We ran DD-RSH-CAM on the point defect K_Y in cubic yttrium(III) oxide (on the 8a site with 6 O neighbours at a mean 2.28 Å) and found that its K off-site displacement, q = +1 is 0.20 Å, its minimum K–O interatomic distance in charge state 0 is 2.52 Å and its K off-site displacement, q = 0 is 0.13 Å.